Simulation summary

Compound; Space group; Functional; Remark; Enthalpy of formation [eV per atom]
Hf₂CN; R-3m; GGA-PBEsol; -; -1.54
Cd₄CCl₄; I4/mmm; LAK; doubtful: it includes the strain energy of another functional's geometry; -0.61
FePtMn2; F-43m; SevenNet-0 (machine-learned potential); -; -0.09
Al₂B₂N₃P; P3m1; GGA-PBEsol; -; -0.87